{"formula": "HfNbCr₂Al₂C₂", "sg": "P3m1, No. 156", "xc": "AM05", "density of states within about 0.2 eV of the Fermi energy [states/eV per atom]": 0.495}
{"formula": "SnSi₃C₂Ge₂", "sg": "Pmm2, No. 25", "xc": "PBEsol", "cell volume per atom [Å3/atom]": 16.6}
{"formula": "CrNbSe₄", "sg": "P6̄m2, No. 187", "xc": "rVV10", "remark": "doubtful", "density of states within about 0.2 eV of the Fermi energy [states/eV per atom]": 0.522, "shear modulus (VRH average) [GPa]": 22.66, "polycrystalline Young's modulus (Hill) [GPa]": 58.48, "C11 [GPa]": 137.3, "C12 [GPa]": 46.08, "C13 [GPa]": 15.01}
{"formula": "SbBN₂", "sg": "P3m1, No. 156", "xc": "SCAN", "density of states within about 0.2 eV of the Fermi energy [states/eV per atom]": 0.223, "Fermi velocity averaged over the Fermi surface [10⁵ m/s]": 4.623}
{"formula": "Sr₂HfMnO₆", "sg": "P4/mmm, No. 123", "xc": "PBE", "remark": "not the ground state", "lattice constant a [Å]": 4.037, "unit-cell edge length c [Å]": 7.891, "theoretical density [g/cm³]": 6.515, "⟨dNN⟩ [Å]": 2.113}
{"formula": "RuRhCo₂", "sg": "P4/mmm, No. 123", "xc": "PET-OMat-S (machine-learned potential)", "remark": "without LO-TO splitting", "highest Γ-point phonon frequency [cm⁻¹]": 212}
{"formula": "cubic InN", "xc": "LDA", "shear modulus (VRH average) [GPa]": 49.97, "polycrystalline Young's modulus (Hill) [GPa]": 133.7, "energy relative to wurtzite [meV atom⁻¹]": 10.71, "isotropic Poisson ratio (VRH)": 0.338, "hardness (Vickers, empirical estimate) [GPa]": 7.545, "longitudinal acoustic velocity (polycrystalline average) [km s⁻¹]": 5.408, "lab value": "InN (P63mc): Vickers hardness = 11.2 GPa"}
{"formula": "HfNbN₂", "sg": "P6̄m2, No. 187", "case": "+1.5% biaxial strain in the (0001) plane", "xc": "PBEsol", "density of states within about 0.2 eV of the Fermi energy [states/eV per atom]": 0.403, "Fermi velocity averaged over the Fermi surface [10⁵ m/s]": 4.325}
{"formula": "GeSiO4", "sg": "Cmmm", "case": "at 6 GPa", "xc": "GW (G0W0 from PBE)", "theoretical min. direct gap [eV]": 5.549}
{"formula": "Sc₂AlN₃", "sg": "P3̄m1, No. 164", "xc": "PET-OMat-S (machine-learned potential)", "formation energy per atom [eV per atom]": -1.67}
{"formula": "La₂YAl₃O₉", "sg": "P4/mmm, No. 123", "case": "+0.75% biaxial strain in the (001) plane", "xc": "r2SCAN", "theoretical min. direct gap [eV]": 3.975}
{"formula": "Ga₂PN", "sg": "P4̄m2, No. 115", "xc": "LAK", "cell volume per atom [Å3/atom]": 16.0}
{"formula": "BaAg₂SnS₄", "sg": "I222, No. 23", "case": "+1% biaxial strain in the (001) plane", "xc": "r2SCAN", "orientationally averaged effective hole mass (harmonic average) [m_e]": 0.470}
{"formula": "In₃AlSb₄", "sg": "R3m, No. 160", "xc": "r2SCAN", "remark": "doubtful: it includes the strain energy of another functional's geometry", "formation energy per atom [eV per atom]": -0.23}
{"formula": "L12 PdCu₃", "sg": "Pm3̄m, No. 221", "case": "+2% biaxial strain in the (001) plane", "xc": "PET-OMat-S (machine-learned potential)", "E(ε) − E(0) [meV atom⁻¹]": 4.113, "mean biaxial stress (tension positive) [GPa]": 2.371}
{"formula": "Si3N4", "sg": "Fd-3m", "case": "on the lattice of Ge3N4", "xc": "PBE", "wavenumber of the lowest-lying optical phonon at the Brillouin zone centre (negative if imaginary) [cm⁻¹]": 221.2, "⟨ε∞⟩": 6.276, "direction-averaged n(0)": 2.505, "ne − no": 0.000, "lab value": "unstrained Si3N4 (amorphous): electronic permittivity = 3.8, refractive index = 2.05 (298 K)"}
{"formula": "K₄NaCl₅", "sg": "I4/m, No. 87", "xc": "PBE", "lattice constant a [Å]": 9.844, "unit-cell edge length c [Å]": 6.274, "theoretical density [g/cm³]": 1.948, "⟨dNN⟩ [Å]": 3.015, "shortest bond length from Na to its first coordination sphere [Å]": 2.941, "maximum first-shell Na–neighbour separation r_max [Å]": 3.137}
{"formula": "rock-salt NaBr", "sg": "Fm-3m", "xc": "PBE0", "theoretical bandgap energy [eV]": 5.97, "lab value": "band gap = 7.5 eV (rock-salt, approximate)"}
{"formula": "SiSnO₄", "sg": "P4̄m2, No. 115", "xc": "WC", "formation energy per atom [eV per atom]": -1.79}
{"formula": "TiCoPtAl", "sg": "Pmmm, No. 47", "xc": "LAK", "density of states within about 0.2 eV of the Fermi energy [states/eV per atom]": 0.415, "Fermi velocity averaged over the Fermi surface [10⁵ m/s]": 4.325, "spin polarization near EF [%]": 62.35, "maximum site-projected spin moment [Bohr magnetons]": 1.670}
{"formula": "NbCoSn", "sg": "F4̄3m, No. 216", "xc": "PBEsol", "theoretical min. direct gap [eV]": 1.291}
{"formula": "Mg₂CdPI₂Cl", "sg": "P4/mmm, No. 123", "xc": "PET-OMAD-S (machine-learned potential)", "bulk modulus [GPa]": 54}
{"formula": "TiNbNO3", "sg": "P21", "case": "on the lattice of ZrNbNO3", "xc": "PBEsol", "static k value": 29.7}
{"formula": "SnGeO₄", "sg": "Cmmm, No. 65", "xc": "rigid-ion Morse (force field)", "bulk modulus [GPa]": 247}
{"formula": "Ba₂Cr₂SiO₇", "sg": "P2₁, No. 4", "xc": "PBE+U", "formation energy per atom [eV per atom]": -2.79}
{"formula": "Cd2STe", "sg": "P-4m2", "xc": "Stillinger-Weber (force field)", "cell volume per atom [Å3/atom]": 29.1}
{"formula": "HfZrTiN₃", "sg": "P3m1, No. 156", "case": "+2.4% uniaxial strain along [11-20], other dimensions held", "xc": "PBEsol", "theoretical bandgap energy [eV]": 0.00}
{"formula": "PdPt₂", "sg": "P3̄m1, No. 164", "xc": "EAM (force field)", "cell volume per atom [Å3/atom]": 14.9}
{"formula": "TiS₂", "case": "2D sheet", "xc": "PBEsol", "average in-plane Young's modulus Y2D [N/m]": 81.06}
{"formula": "TiSe₂", "case": "2D sheet, -3% biaxial strain in its plane", "xc": "PBEsol", "WF [eV]": 5.27}
{"formula": "Ge₂As₂Te₅", "sg": "P3̄m1, No. 164", "xc": "LDA", "me* [m_e]": 0.08}
{"formula": "Li2GeO3", "sg": "Cmc21", "case": "-0.5% biaxial strain in the (010) plane", "xc": "r2SCAN", "remark": "without LO-TO splitting", "highest Γ-point phonon frequency [cm⁻¹]": 813}